{"compound": "cubic rhodium", "space_group": "No. 225", "system": "substitutional-interstitial Ru-O pair (Ru on the Rh site), supercell of 108 sites, pair distance 3.19 Å, 2 shared host neighbours, O with 4 neighbouring Rh", "method": "r2SCAN", "change in relaxation volume upon pair formation [Å^3]": 0.0, "largest shift in position of any host atom [Å]": 0.27, "QTAIM atomic charge q(Ru) [e]": 0.22, "d_min(Ru-Rh) [Å]": 2.66, "displacement of Ru from the ideal lattice site [Å]": 0.03, "QTAIM atomic charge q(O) [e]": -0.85}
{"compound": "aluminum nitride", "system": "W at the Al position (WAl), spin state with total moment 2 μB for defect charge +1 and 3 μB for defect charge 0", "method": "HSE06", "remark": "the spin is unsure", "E(+1/0) - E_VBM [eV]": 4.07, "E_CBM - E(+1/0) [eV]": 1.53}
{"compound": "reconstructed a-SiO₂ surface with F", "system": "one impact of a neutral 5 eV O atom, 0° incidence (along the normal), aimed 0.1 Å from the top Si atom, passing an F 0.8 Å above the top at 0.89 Å and an Si 0.4 Å below the top at 0.10 Å, slab temperature 0 K", "method": "r2SCAN molecular dynamics", "remark": "one trajectory, not a mean; a learned potential made the glass", "max. O depth relative to the highest host atom (positive below, negative above) [Å]": -0.08, "distance of closest approach between the projectile and any F atom [Å]": 1.60, "distance of closest approach between the projectile and any O atom [Å]": 1.32, "distance of closest approach between the projectile and any Si atom [Å]": 1.52}
{"compound": "cubic trinickel silicide", "space_group": "No. 221", "system": "vacancy-mediated migration of Ti, at a Ni lattice site with a paired Ni vacancy, rich limits bounded by the pure elements or by spontaneously forming vacancies, no competing compounds included", "method": "r2SCAN", "remark": "this method missed its lab check; an upper bound; diffusion in real samples may be far faster", "Ni-rich activation energy for diffusion via equilibrium vacancies [eV]": 2.54, "Si-rich activation energy for diffusion via equilibrium vacancies [eV]": 1.96}
{"compound": "BN", "space_group": "F-43m", "system": "C on B's site next to C on B's site, charge -1, spin 1/2, about C1 symmetry, nucleus: B with 4 N at 1.49 to 1.59 Å, 2.81 Å from the atom with the most spin", "method": "r2SCAN on HSE06 geometries", "remark": "this charge is never the stable one; in a test radical the isotropic part was over 25% off the all-electron value", "isotropic ¹¹B hyperfine coupling constant [MHz]": -9.67, "axial part b of the boron-11 hyperfine tensor (where A∥ = a + 2b) [MHz]": 1.34}
{"compound": "hydrogenated amorphous silicon, with 10% H (modelled as H12Si108)", "system": "reaction Si-H + CH3OH → Si-OCH3 + H2 of one molecule with one Si-H bond, at one 1.5 Å bond picked as typical, with the attacked Si bonded to H at 1.50, Si at 2.33, Si at 2.35 and Si at 2.48 Å, and the leaving H to 1 Si", "method": "r2SCAN+rVV10", "remark": "this method missed its lab check on reaction energies; a learned potential made the glass; some cells of the glass have a lower form", "final-state energy relative to the free reactant molecule and pristine glass (by-product in the gas phase, negative if exoergic) [eV]": -0.06}
{"compound": "a free-standing (112) film of 8 cation layers cut from tetragonal (P42/nmc) Hf0.5Zr0.5O2", "system": "indexed on a 3.6 × 3.6 × 5.2 Å cell, Hf and Zr in alternate planes, at -1.5% biaxial strain, bare", "method": "r2SCAN+rVV10", "remark": "not checked against measurements", "effective co-ordination number of cation layer 1, counting inwards from each face and averaging the two": 5.3, "effective co-ordination number of cation layer 2, counting inwards from each face and averaging the two": 6.1, "effective co-ordination number of cation layer 3, counting inwards from each face and averaging the two": 6.7, "effective co-ordination number of cation layer 4, counting inwards from each face and averaging the two": 6.3}
{"compound": "m-zirconia", "system": "Cl at the O position (ClO), charge +1, at a 3-fold site of O, C1 symmetry, atom: the defect's Cl, with 3 Zr and 9 O as neighbours", "method": "RPBE at r2SCAN's lattice", "highest local vibrational mode (LVM) frequency with only this atom allowed to move [cm^-1]": 426}
{"compound": "all-amorphous Al₂O₃-on-InGa₃Zn₂O₈ stack", "system": "Al atom (bonded to 5 O at 1.78 to 2.02 Å; 4.0 Å from the defect's centre; 0.1 Å into the amorphous InGa3Zn2O8 from the interface) at an O vacancy with added S (charge +6; 0.3 Å into the amorphous InGa3Zn2O8 from the interface) in a stack", "method": "PBEsol ΔSCF on HSE06 geometries", "remark": "atoms' shifts narrowly missed their lab check; one small model of the interface; includes a wider rearrangement of the stack; an unsure alignment; atoms move off their sites; the passivant doesn't stay bonded at the defect; the frozen core made Al's shifts 12% off in test molecules", "E_B(Al 2p, with defect) − E_B(Al 2p, same atom without defect) [eV]": 1.00, "initial-state Al 2p binding energy shift relative to the same atom in the defect-free structure [eV]": 1.05, "final-state component of the Al 2p CLS vs. the same atom in the defect-free cell [eV]": -0.05}
{"compound": "amorphous In-Ga-Zn-O (In:Ga:Zn = 1:1:2)", "system": "Ga atom (neighbours O at 1.82, 1.83 and 1.84 Å; nearest metal Zn at 2.82 Å; 1.81 Å from the defect) with the most spin in its sphere at an O vacancy with one H 3.4 Å away (charge 0; as H on metal; the missing O was bonded to 1 Ga and 3 Zn; the metals nearest to the vacant site are Zn at 1.8 Å, Ga at 1.8 Å, Zn at 2.9 Å, Zn at 3.4 Å and Zn at 3.4 Å)", "method": "LAK on r2SCAN geometries", "remark": "a learned potential made the glass; this form is never the stable one in HSE06", "atomic s spin population ρ_s in the PAW sphere [electrons]": 0.049, "on-site p spin magnetisation within the PAW radius [electrons]": 0.077, "d-orbital spin population in the atom's PAW sphere [electrons]": 0.014}
{"compound": "hexagonal titanium diboride", "space_group": "No. 191", "system": "isostructural with AlB₂", "method": "PBEsol", "a-axis length [Å]": 3.018, "lattice parameter c [Å]": 3.186, "experimental value": "a = 3.028, c = 3.228 Å"}
{"compound": "elementary step SiHCl₃* → SiCl₃* + H* on the Si termination of NiSi₂(111) at 8.7 nm⁻² Cl precoverage", "system": "periodic surface cell of 1.15 square nanometres", "method": "RPBE//rev-vdW-DF2", "remark": "the surface itself rearranges; the barrier may be too high, as the path starts above the reactants' lowest state; the layer rearranges into a higher form than its reference, and a lower one may exist; the reactant is unbound in this method, so this means little", "forward activation barrier from the adsorbed reactant [eV]": 3.63}